## Y$_2$BiPS$_2$ (P$\bar{4}$m2, #115)
PET-OMat-S (machine-learned potential) results
mixing energy relative to YBiS and YPS in the P4/nmm structure: -24.08 meV atom⁻¹